According to r²SCAN, TaO2Te (space group #11) has a V/N of 19.9 Å3/atom.
According to r²SCAN+rVV10, Na2CaCdSb2 (space group #26) has a magnetic moment per atom of 0.00 μB/atom.
At the GGA-PBE level, InHfTaO6 (space group #4) shows a calculated smallest direct band-gap energy E_g,dir of 3.21 eV.
According to r²SCAN, YCrS3 (space group #62) has a crystal density of 4.13 g/cm3, an E_hull (compound itself excluded from the hull) of 19 meV per atom and a crystal binding energy relative to isolated atoms of 5.00 eV atom⁻¹.
At the GGA-PBE level, Nb2NTe2 (space group #166) shows a magnetic moment per atom of 0.00 μB/atom.
At the GGA-PBE level, K4CuAs2 (space group #166) shows a crystal density of 2.40 g/cm3, an E_hull (compound itself excluded from the hull) of 36 meV per atom, a crystal binding energy relative to isolated atoms of 2.18 eV atom⁻¹ and a D(E_F) of 0.36 per eV per atom.
According to r²SCAN, Mo2CH (space group #164) has an E_form of 0.05 eV atom⁻¹.
At the HSE06 with spin-orbit coupling level, alpha-CsCl (space group Pm-3m) shows a HSE06 band gap including spin-orbit coupling of 6.58 eV, a HSE06 valence-band split-off gap Δ_so of 0.229 eV, a HSE06 spin-splitting energy ΔE at the VBM of 0.000 meV, a HSE06 Rashba coefficient α_R at the VBM of 0.00 eV Å, a HSE06 spin splitting at the conduction band minimum of 0.000 meV and an α_R (CBM, HSE06) of 0.00 eV Å. When it is measured, the band gap is 8.3 eV.